When V_Ba⁰ in BaFeCoP2 (space group #119) (25-atom cell, chemical potentials of the pure elements) is calculated with HSE06 (remark: doubtful: it includes the strain energy of another functional's geometry), the defect formation energy is 2.38 eV. We ran N12 on V_P⁰ (next to 1 Pd and 3 Si) in PdSi2P3 (space group #44) (30-atom cell, chemical potentials of the pure elements) (remark: doubtful: it includes the strain energy of another functional's geometry) and found that its defect formation energy is 3.36 eV. When V_Co⁰ in TiCo4Pt (space group #216) (24-atom cell, chemical potentials of the pure elements) is calculated with PBEsol (remark: doubtful), the defect formation energy is 1.03 eV. When a neutral Al vacancy in Ni2ZnAl2 (space group P-3m1) (30-atom cell, from the pure elements) is calculated with r2SCAN, the defect formation energy is 3.26 eV. We ran SCAN on a neutral N interstitial in Mn6N (space group C2/m) (28-atom cell, Mn-rich) (remark: doubtful: it includes the strain energy of another functional's geometry) and found that its defect formation energy is -2.12 eV. When V_Ni⁰ in Ni2Al9 (space group #14) (aluminum-rich, 44 atoms/cell) is calculated with SevenNet-l3i5 (machine-learned potential), the defect formation energy is 0.46 eV. When Sr_Sb⁰ in Sr2SbSnAs (space group #2) (30-atom cell, chemical potentials of the pure elements) is calculated with PBEsol, the defect formation energy is 0.84 eV. When Ga_Cu⁰ (site 1 of 4) in Cu4GaTe5 (space group #8) (30-atom cell, chemical potentials of the pure elements) is calculated with r2SCAN, the defect formation energy is -0.81 eV. When N_i⁰ in Sc5InN6 (space group #47) (48-atom cell, chemical potentials of the pure elements) is calculated with HSE06 (remark: doubtful: it includes the strain energy of another functional's geometry), the defect formation energy is 4.01 eV. When Si_C⁰ (site 2 of 7) in GeSi7C7Sn (space group #8) (48-atom cell, chemical potentials of the pure elements) is calculated with rMS-RPBEl (remark: doubtful: it includes the strain energy of another functional's geometry), the defect formation energy is 3.01 eV. When a neutral C interstitial in Ti3Cu (space group Pm-3n) (32-atom cell, Ti-rich) is calculated with SOGGA (remark: doubtful: it includes the strain energy of another functional's geometry), the defect formation energy is 0.24 eV. When Al_Zn⁰ (site 1 of 2) in BaZn2Al (space group #160) (32-atom cell, chemical potentials of the pure elements) is calculated with PBEsol, the defect formation energy is 0.02 eV. When V_Fe⁰ (14-fold site) in Fe4CoAl (space group #123) (24-atom cell, chemical potentials of the pure elements) is calculated with r2SCAN+rVV10, the defect formation energy is 1.22 eV. We ran rVV10 on V_S⁰ (site 1 of 4) in TiSnS4 (space group #164) (36-atom cell, chemical potentials of the pure elements) and found that its defect formation energy is 1.74 eV. We ran PBEsol on V_Mg⁰ (site 5 of 5) in Mg15Mn (space group #187) (magnesium-rich, 48 atoms/cell) and found that its defect formation energy is 0.98 eV. We ran HSE06 on K_i⁰ in ordered Rb0.8K0.2H (space group #166) (40-atom cell, chemical potentials of the pure elements) (remark: doubtful: it includes the strain energy of another functional's geometry) and found that its defect formation energy is 2.77 eV.